Q: What does CHGNet 0.3.0 (machine-learned potential) give for RuGaCl6 [R-3] (+1.5% biaxial strain in the (0001) plane)?
A: The volume is 23 Å³ per atom.